[PBEsol] Li3Na (space group #225): K0 = 12 GPa
[PBEsol] AlC2CdTi4 (space group #187), ε_biax = -1.6% in the (10-10) plane: D(E) averaged from about 0.2 eV below to about 0.2 eV above EF = 0.528 states/eV per atom, strain energy Es = 6.995 meV/atom, avg. in-plane stress (+ = tension) = -5.090 GPa
[r²SCAN] CoO6Y3 (space group #36): highest spin moment of any atom = 2.920 Bohr magnetons
[MACE-MPA-0 (machine-learned potential)] MgCNi3 (space group Pm-3m), +0.8% uniaxial strain along [001]: strain energy Es = 0.565 meV/atom, uniaxial stress (tension positive) = 2.023 GPa
[LDA] Co2GeSiTi2 (space group #187): D(E) averaged from about 0.2 eV below to about 0.2 eV above EF = 1.290 states/eV per atom, spin polarization ratio near the Fermi energy = -45.68 %, highest spin moment of any atom = 0.907 Bohr magnetons
[PBE] Ga6InN8Sc (space group #111): theoretical E_gap = 1.47 eV
[PBE] AuGa2Pb2 (space group #41): calculated density = 10.09 g/cm^3, mean distance to the closest neighbouring atom = 2.823 Å, a-axis length = 6.560 Å, cell parameter along the b axis = 6.721 Å, cell parameter along the c axis = 11.21 Å, average distance from the Ga site to its 4 nearest neighbors = 2.766 Å
[PBE] NbZr2CN2 (space group I4mm): volume = 12.0 Å^3/atom